CuAu-ordered CuInS2 (#115), Pb dopant on an In site (Pb_In), substituted fraction x = 1/8; PET-OMAD-S (machine-learned potential); substitution energy: 1.1 eV
Sc4Rh7Ge6 (#229), Mg dopant on a Sc site (Mg_Sc), substituted fraction x = 1/8; DFT-r2SCAN; lattice constant a: 8.115 Å; mean distance from the doped site to its 12 nearest neighbours: 2.880 Å; change in volume per atom: -0.267 %
Mg3La3PdAu2 (#157), neutral missing Au atom (v_Au), supercell of 54 atoms; rMGGAC; density of states within about 0.4 eV of the Fermi level: 0.850 states/eV per atom
Co2PdNi2, (10-11)-oriented film, ~9 Å thick, indexed on the ordered crystal's axes, outermost Pd replaced by Pt; DFT-r2SCAN; net moment: 1.1 μB per atom
Fe4PtNi3 (R3m), (11-20) surface, 6.4 Å film; DFT-r2SCAN; density of states within about 0.2 eV of the Fermi level: 0.744 states/eV per atom; spin polarisation near the Fermi level: -61.65 %
Pd3CuGa2(110) surface (#123), 8.8 Å slab; DFT-PBEsol; surface energy: 1.1 J/m²
wurtzite BP (P63mc), Ni substituting for B, 1 in 36; DD-r2SCANH (remark: doubtful); net spin moment of the cell: 1 μB; largest spin moment on one atom: 0.369 μB
Ga4AlN2P3 (R3m), (11-20) surface, 5.4 Å film; PET-OMAD-S (machine-learned potential); surface energy: 0.8 J/m²
PdAu(100) surface (#51), 9.3 Å slab; DFT-r2SCAN; work function: 5.3 eV
CdHg2Se2Te(110) surface (#36), 6.6 Å slab; DFT-PBEsol; ionization potential: 5.4 eV
Na3LiCa4Tl4Sn4 (P-43m); DFT-r2SCAN; density: 5.826 g/cm³; lattice constant a: 7.581 Å
HfTiCoIn (#99); vdW-DF2 (remark: doubtful: it includes the strain energy of another functional's geometry); energy of formation: -0.1 eV per atom